| compound | space group | theory | Eg^dir − Eg (DD-r2SCANH) [eV] |
|---|---|---|---|
| orthorhombic LiSrN | Pnma | DD-r2SCANH with spin-orbit coupling | 0.03 |
| cristobalite silica | P4_12_12 | DD-r2SCANH | 0.00 |
| rhombohedral CdAlSbTe | R3m | DD-r2SCANH with spin-orbit coupling | 0.00 |
| monoclinic Ag2TeS3 | Cc | DD-r2SCANH with spin-orbit coupling | 0.00 |
| hexagonal SrLaBr5 | P6_3/m | DD-r2SCANH with spin-orbit coupling | 0.00 |
| tetragonal MgIn2Cl4 | I4/mmm | DD-r2SCANH with spin-orbit coupling | 0.00 |
| RbMo2SbO8 | Cc | DD-r2SCANH with spin-orbit coupling | 0.04 |
| YAB (YAl3(BO3)4) | R32 | DD-r2SCANH with spin-orbit coupling | 0.04 |